DFT results

According to r2SCAN+D3(BJ)+SOC, SnZrNb2S8 in P3m1 (-0.8% biaxial strain in the (0001) plane) has a density of electronic states g(E) within roughly 0.4 eV on either side of the Fermi level of 0.320 states/eV per atom.
At the PW91 level, WS₂ (tungsten disulphide) in P2₁/c, #14 shows a density of electronic states g(E) within roughly 0.4 eV on either side of the Fermi level of 0.260 states/eV per atom.
According to PBEsol, Fe₇CoPtNi₅ in P4mm, #99 has a density of electronic states g(E) within roughly 0.4 eV on either side of the Fermi level of 0.924 states/eV per atom, a spin polarization near EF of -34.77 % and a largest local spin magnetic moment μ_spin of 2.619 μB.
According to PBE, Ta4WTi2C7 in Cm (-1.6% biaxial strain in the (001) plane) (remark: doubtful: the average over energy may be far from the value at the Fermi level itself, and can even change the other way) has a density of electronic states g(E) within roughly 0.4 eV on either side of the Fermi level of 0.322 states/eV per atom.
According to PBEsol, Ge3C2Si in P63/mmc has a density of electronic states g(E) within roughly 0.4 eV on either side of the Fermi level of 0.270 states/eV per atom.
According to PBE, HfMoGe₂ in Immm, #71 has a density of electronic states g(E) within roughly 0.4 eV on either side of the Fermi level of 0.532 states/eV per atom.
At the PBEsol level, TiRuIr₂O₈ in Cmm2, #35 (under uniaxial strain of -1.6% in the [010] direction) shows a density of electronic states g(E) within roughly 0.4 eV on either side of the Fermi level of 0.481 states/eV per atom.
According to PBEsol, Ti2CoNiSi2 in Amm2 has a density of electronic states g(E) within roughly 0.4 eV on either side of the Fermi level of 0.724 states/eV per atom.